Calculated properties

With vdW-DF, we obtain for RuScNa2O6 (space group #123) (ordering with P4/mmm symmetry, 67% of pairs unlike) a total magnetic moment per atom of 0.00 Bohr magnetons per atom.

Calculations on monoclinic ZrO2 (space group P21/c) (-3% uniaxial strain along [001]) with DFT (PBEsol) (remark: doubtful) yield a harmonic average of the effective mass of holes over crystal directions of 1.785 m₀.

With DFT (PBEsol), we obtain for orthorhombic Bi$_2$Te$_3$ (bismuth telluride) (space group Fdd2, No. 43) (+2% biaxial strain in the (100) plane) a largest Bi–ligand distance in the first coordination shell of 3.327 Å and an out-of-plane strain normal to (100) of -1.701 %.

Calculations on cubic In$_7$Te (indium telluride) (space group Fm-3m, No. 225) (-0.75% uniaxial strain along [110]) with DFT-LDA (remark: doubtful: the k-mesh, or the interpolation on it, may be too coarse) yield a D(E) averaged from about 0.2 eV below to about 0.2 eV above E$_F$ of 0.378 states/eV per atom.

With r2SCAN meta-GGA, we obtain for monoclinic Fe-Co-Ni compound Fe$_5$Co$_2$Ni$_5$ (space group C2/m, No. 12) a heat of formation of -0.07 eV/atom.

With r2SCAN meta-GGA, we obtain for monoclinic In$_2$S (indium sulfide) (space group C2/m, No. 12) a V/N of 26.1 Å3/atom.

Calculations on orthorhombic MgMn$_2$SSe$_2$ (space group Imm2, No. 44) with HSE06 hybrid DFT (remark: not the ground state) yield a VRH shear modulus G of 16.84 GPa, a polycrystalline Young's modulus (Hill) of 45.78 GPa, a largest on-site spin moment of 4.598 μB, a Hill-averaged Poisson ratio of 0.360, a longitudinal wave speed c$_L$ in a polycrystal of 4.633 km s⁻¹ and a transverse sound velocity v$_t$ of the polycrystalline aggregate of 2.169 km s⁻¹.

Calculations on monoclinic NiWO$_4$ (spins up-down-up-down) with DFT (PBEsol) yield a total magnetic moment per atom of 0.00 Bohr magnetons per atom.

With HSE06 hybrid DFT, we obtain for Ga3AlPSb3 (space group R3m) (+1% biaxial strain in the (0001) plane) a calculated bandgap of 0.00 eV.

With HSE06 hybrid DFT, we obtain for orthorhombic Ti-Ta-Co compound Ti$_2$TaCo (space group Ama2, No. 40) (remark: doubtful: it includes the strain energy of another functional's geometry) a heat of formation of 0.08 eV/atom.

Calculations on cubic Ir-Sn compound IrSn$_2$ (space group Fm-3m, No. 225) (-1.5% biaxial strain in the (110) plane) with MS1 yield a calculated bandgap of 0.00 eV. As measured, unstrained IrSn2 (Fm-3m) has a band gap of 0 eV (a metal, no gap).

Calculations on Ba3Mg3In2Ga (space group P-62m) (+1% biaxial strain in the (11-20) plane) with HSE03 yield a V/N of 33.3 Å3/atom.

With vdW-DF-C09, we obtain for trigonal Ru-Ag-Cu compound Ru$_2$AgCu$_5$ (space group P3m1, No. 156) (on the lattice of Ru2NiCu5) (remark: doubtful: the average over energy may be far from the value at the Fermi level itself, and can even change the other way) a D(E) averaged from about 0.2 eV below to about 0.2 eV above E$_F$ of 0.766 states/eV per atom.

Calculations on rhombohedral Y$_3$Sc$_3$Al$_2$N$_8$ (yttrium scandium aluminum nitride) (space group R3m, No. 160) with HSE06 hybrid DFT yield a calculated bandgap of 1.06 eV.

Calculations on monoclinic Pb$_3$GeO$_8$ (space group P2, No. 3) (-3% biaxial strain in the (001) plane) with HSE06 hybrid DFT yield a calculated bandgap of 0.67 eV.

Calculations on MgZrZn (space group P4/nmm) with HSE06 hybrid DFT yield a bulk modulus of 65 GPa.